Computed values

[r2SCAN] monoclinic SnGeF6 (space group C2/m, No. 12): electron mass (along b) = 0.89 m_e, electron mass (at 15° from c) = 0.93 m_e, electron mass (at 15° from the normal to the bc plane) = 1.0 m_e
[r²SCAN+rVV10] trigonal MgIn4S7 (space group P-3m1, No. 164): electron mass (in the ab plane) = 0.31 m_e, electron mass (along c) = 4.5 m_e